DFT results

SmCuAl (P$\bar{6}$2m) was studied in DFT (r2SCAN), where its Re ε$_{r}$ at 633 nm wavelength equals 0.90 and its ε$_{2}$ at 633 nm equals 21. Bi$_{3}$Te$_{4}$ (R$\bar{3}$m) was studied in r²SCAN+rVV10, where its Re ε$_{r}$ at 633 nm wavelength equals 6.6 and its ε$_{2}$ at 633 nm equals 57. Sr$_{3}$Cu$_{4}$Sn$_{4}$ (Immm) was studied in DFT (r2SCAN), where its Re ε$_{r}$ at 633 nm wavelength equals -0.90 and its ε$_{2}$ at 633 nm equals 11. Within DFT (r2SCAN), YMgZn (Pnma) is found to have a Re ε$_{r}$ at 633 nm wavelength of 0.92 and an ε$_{2}$ at 633 nm of 14. La$_{6}$Ge$_{2}$BiSe$_{3}$ (C2/m) was studied in r²SCAN+rVV10, where its Re ε$_{r}$ at 633 nm wavelength equals 6.7 and its ε$_{2}$ at 633 nm equals 7.4. Ag2ZnSn (P4/mmm) was studied in DFT (r2SCAN), where its Re ε$_{r}$ at 633 nm wavelength equals -15 and its ε$_{2}$ at 633 nm equals 15. Ti$_{2}$CoPt (P4/mmm) was studied in DFT (r2SCAN), where its Re ε$_{r}$ at 633 nm wavelength equals -0.05 and its ε$_{2}$ at 633 nm equals 18. Within DFT (r2SCAN), Pd4Pt3In (C2/m) is found to have a Re ε$_{r}$ at 633 nm wavelength of -13 and an ε$_{2}$ at 633 nm of 21. NpCo$_{2}$ (R3m) was studied in DFT (r2SCAN), where its Re ε$_{r}$ at 633 nm wavelength equals 2.9 and its ε$_{2}$ at 633 nm equals 32. YMg4Pd2 (P42/mnm) was studied in DFT (r2SCAN), where its Re ε$_{r}$ at 633 nm wavelength equals -16 and its ε$_{2}$ at 633 nm equals 11. Within DFT (r2SCAN), SrRhPdGe$_{2}$ (I$\bar{4}$m2) is found to have a Re ε$_{r}$ at 633 nm wavelength of -2.8 and an ε$_{2}$ at 633 nm of 11. BaZnSn (P$\bar{6}$m2) was studied in DFT (r2SCAN), where its Re ε$_{r}$ at 633 nm wavelength equals -0.76 and its ε$_{2}$ at 633 nm equals 9.9. LaMg$_{9}$Ag$_{3}$ (C2/m) was studied in DFT (r2SCAN), where its Re ε$_{r}$ at 633 nm wavelength equals -16 and its ε$_{2}$ at 633 nm equals 18. Within DFT (r2SCAN), Ta$_{6}$RuRh$_{5}$ (Immm) is found to have a Re ε$_{r}$ at 633 nm wavelength of 8.7 and an ε$_{2}$ at 633 nm of 23. Within DFT (r2SCAN), Sc$_{2}$Ir$_{5}$GaB$_{2}$ (P4/mbm) is found to have a Re ε$_{r}$ at 633 nm wavelength of 12 and an ε$_{2}$ at 633 nm of 20. Sc2Rh4Ga3 (C2/m) was studied in DFT (r2SCAN), where its Re ε$_{r}$ at 633 nm wavelength equals -0.11 and its ε$_{2}$ at 633 nm equals 20. Within DFT (r2SCAN), Gd$_{2}$CBr (P6$_{3}$/mmc) is found to have a Re ε$_{r}$ at 633 nm wavelength of 4.9 and an ε$_{2}$ at 633 nm of 4.2. Within DFT (r2SCAN), Mg$_{3}$NiRh$_{2}$Zn$_{3}$ (P$\bar{6}$2m) is found to have a Re ε$_{r}$ at 633 nm wavelength of -8.5 and an ε$_{2}$ at 633 nm of 16. Within DFT (r2SCAN), V$_{2}$W$_{2}$Cr (C2/m) is found to have a Re ε$_{r}$ at 633 nm wavelength of 0.42 and an ε$_{2}$ at 633 nm of 29. La$_{2}$ScAu$_{3}$Al$_{4}$ (P$\bar{4}$m2) was studied in DFT (r2SCAN), where its Re ε$_{r}$ at 633 nm wavelength equals -3.9 and its ε$_{2}$ at 633 nm equals 17. TiVW$_{14}$ (Cmmm) was studied in DFT (r2SCAN), where its Re ε$_{r}$ at 633 nm wavelength equals -1.1 and its ε$_{2}$ at 633 nm equals 25. Within DFT (r2SCAN), CuAu$_{5}$Bi (P4/mmm) is found to have a Re ε$_{r}$ at 633 nm wavelength of -13 and an ε$_{2}$ at 633 nm of 14. Y$_{2}$MgBi (P4/mmm) was studied in r²SCAN+rVV10, where its Re ε$_{r}$ at 633 nm wavelength equals 6.6 and its ε$_{2}$ at 633 nm equals 21. Within DFT (r2SCAN), Y8As3Se5 (R-3m) is found to have a Re ε$_{r}$ at 633 nm wavelength of 0.30 and an ε$_{2}$ at 633 nm of 1.2.